With LDA, we obtain for Se_O (next to 1 Cu) in Ba2CuO3 (space group Immm) (1 in 15) an electronic density of states near the Fermi level (within about 0.4 eV) of 0.140 states/eV per atom.